DFT results

According to LDA, a rock-salt CaO supercell with 1 of its 16 Ca atoms replaced by Mg (stress-free) (remark: not checked against measurements) has a ΔE_mix vs. 0.937 CaO + 0.063 MgO, both rock salt of 42.7 meV per formula unit.